DFT results

Pb3ZnSe2Te2 (Amm2) by LDA (remark: doubtful) => electron effective mass 0.21 electron masses
TiRuAl2 (F-43m) by r2SCAN => electron effective mass 0.44 electron masses
SrHOBr (P63mc) by PBEsol => electron effective mass 0.34 electron masses
TaAlSeCl4 (C2) by LDA (remark: doubtful: the gap is so narrow that the bands may be inverted) => electron effective mass 1.54 electron masses
BiInSb2Se6 (Cm) by rVV10 => electron effective mass 0.24 electron masses
Ga2AlAsSe2S (Cm) by PBEsol => electron effective mass 0.12 electron masses
Lu2InBiO6 (R3) by AK13 => electron effective mass 1.07 electron masses
SrN3Cl (P21/m) by PBEsol => electron effective mass 1.12 electron masses
NaLiAu2F8 (C2/m) by TASK (remark: doubtful) => electron effective mass 1.78 electron masses
Rb2Li2MgZnSe4 (C222) by optB86b-vdW => electron effective mass 0.22 electron masses
LiSbSe2 (R-3m) by r2SCAN => electron effective mass 0.20 electron masses
FrCdICl2 (P4/mmm) by HSE06 => electron effective mass 0.21 electron masses
Ca5Bi2O2 (P4/mmm) by WC => electron effective mass 0.15 electron masses
RbAlC2O6 (R-3) by PBEsol => electron effective mass 1.40 electron masses
KLiCu2Br4 (I222) by optB88-vdW => electron effective mass 0.55 electron masses
Rb2Sb2STe3 (P1) by r2SCAN+D3(BJ) => electron effective mass 0.69 electron masses